Computed values

According to PBE0-D3(BJ)//ωB97X-D3(BJ), electron ionization of gaseous GeH<sub>3</sub>(NCO) with neutral loss of GeH<sub>3</sub> to leave NCO⁺ and 2 free electrons (remark: not checked against measurements) has a 0 K thermochemical limit for the reaction of 15.84 eV.
At the PBE0-D3(BJ)//ωB97X-D3(BJ) level, the gas-phase DEA reaction OsF<sub>6</sub> + e⁻ → OsF<sub>5</sub>⁻ + F (remark: not checked against measurements) shows a 0 K thermochemical limit for the reaction of -0.56 eV.
According to r2SCAN-D4//ωB97X-D3(BJ), the gas-phase dissociative ionization e⁻ + AlO(OH) → Al(OH) + O⁺ + 2 e⁻ (remark: not checked against measurements) has a 0 K thermochemical limit for the reaction of 18.22 eV.
According to ωB97M-V//ωB97X-D3(BJ), the gas-phase dissociative electron attachment e⁻ + SiHClI2 → SiHClI + I⁻ (remark: not checked against measurements) has a 0 K thermochemical limit for the reaction of 0.10 eV.
At the PBE0-D3(BJ)//ωB97X-D3(BJ) level, formation of the OH⁺ fragment ion via e⁻ + Y(OH) → Y + OH⁺ + 2e⁻ in the gas phase (remark: not checked against measurements; an atom's spin-orbit lowering may be too small) shows a 0 K thermochemical limit for the reaction of 18.39 eV.
According to ωB97M-V//ωB97X-D3(BJ), the gas-phase dissociative ionization e⁻ + SnH(OMe) → SnH + OCH3⁺ (rearranged) + 2 e⁻ (remark: not checked against measurements) has a 0 K thermochemical limit for the reaction of 10.39 eV.
At the r2SCAN-D4//ωB97X-D3(BJ) level, the gas-phase dissociative electron attachment e⁻ + TaCl3(OiPr) → TaCl2(OiPr)⁻ + Cl (remark: not checked against measurements) shows a 0 K thermochemical limit for the reaction of 3.75 eV.
According to ωB97M-V//ωB97X-D3(BJ), the gas-phase dissociative ionization e⁻ + AlH(OMe) → AlH⁺ + OCH3 + 2 e⁻ (remark: not checked against measurements) has a 0 K thermochemical limit for the reaction of 11.44 eV.
According to CCSD(T)//ωB97X-D3(BJ), the gas-phase ion-pair formation e⁻ + IrCl2 → IrCl⁺ + Cl⁻ + e⁻ (remark: not checked against measurements) has a 0 K thermochemical limit for the reaction of 9.47 eV.
According to r2SCAN-D4//ωB97X-D3(BJ), the gas-phase ion-pair formation e⁻ + Al(CH2SiMe3)Cl2 → Al(CH2SiMe3)Cl⁺ (rearranged) + Cl⁻ + e⁻ (remark: not checked against measurements) has a 0 K thermochemical limit for the reaction of 7.74 eV.
According to B2GP-PLYP-D3(BJ)//ωB97X-D3(BJ), the gas-phase dissociative electron attachment e⁻ + Mn(iPr-amd) → Mn + iPr-amd⁻ (iPr-amd: N,N'-diisopropylacetamidinato) (remark: not checked against measurements) has a 0 K thermochemical limit for the reaction of 0.85 eV.
According to ωB97M-V//ωB97X-D3(BJ), the gas-phase dissociative electron attachment e⁻ + SnCl(OMe) → SnCl⁻ + OCH3 (remark: not checked against measurements) has a 0 K thermochemical limit for the reaction of 2.08 eV.